First-principles data

When the reaction [I]* + MoCl5 → Cl* + [I]MoCl4* at a full inhibitor layer of iodoethane (bound by EtI → C2H4* + I* + ½ H2; 2.7 per nm²) on bare W(110) (1.48 nm² cell) is calculated with rev-vdW-DF2//r2SCAN+rVV10 (remark: not checked against measurements), the E(adsorbed products) − E(separated reactants) is -1.02 eV and the reaction energy to the fully separated products, referenced to the separated reactants is 1.14 eV.